{"formula": "BeCd4Se2Te3", "sg": "Cm", "case": "(010) surface, 6.5 Å film", "xc": "r²SCAN", "mean distance to the nearest neighbour [Å]": 2.534, "distance between the film's outermost nuclei [Å]": 5.052, "shortest distance between two atoms [Å]": 2.136}
{"formula": "Sn2GeC2Si7", "sg": "Cm", "xc": "PBE", "remark": "doubtful: the cell and its end members may not have kept one structure", "energy of mixing from Sn2Ge3Si7 and Sn2C3Si7 in the Cm structure [meV/atom]": 116.0}
{"formula": "WCo", "sg": "P-6m2", "case": "(11-20) surface, 5.4 Å film", "xc": "RPBE", "density of states within about 0.2 eV of the Fermi level [states/eV per atom]": 1.090, "spin polarisation near the Fermi level [%]": -4.62, "largest spin moment on one atom [μB]": 0.841}
{"formula": "YSc4N5", "sg": "I4/mmm", "case": "Zr substituting for Y, 1 in 5", "xc": "r²SCAN+D3(BJ)", "density of states within about 0.4 eV of the Fermi level [states/eV per atom]": 0.071}
{"formula": "ordered HgSe0.5Te0.5(110) surface", "sg": "Pmc21", "case": "film thickness 7.7 Å", "xc": "PBEsol", "mean distance to the nearest neighbour [Å]": 2.640, "distance between the film's outermost nuclei [Å]": 5.783, "shortest distance between two atoms [Å]": 2.539}
{"formula": "Ta5WC6", "sg": "Cmmm", "xc": "PET-OMAD-S (machine-learned potential)", "volume [Å³ per atom]": 11}
{"formula": "ordered AgBr0.75Cl0.25", "sg": "Pm-3m", "case": "substitutional Li on the Ag site (LiAg) (next to 4 Br and 2 Cl), sublattice concentration 1/16", "xc": "PBE", "lattice constant a [Å]": 5.776, "mean distance from the doped site to its 6 nearest neighbours [Å]": 2.807, "change in volume per atom [%]": -0.490}
{"formula": "ordered Si0.5Ge0.5", "sg": "Pm", "case": "neutral Si vacancy (VSi) (site 3 of 4), 32 atoms/cell", "xc": "PBEsol", "mean outward shift of the defect site's first shell of neighbours [Å]": -0.538, "largest shift of a host atom [Å]": 2.019}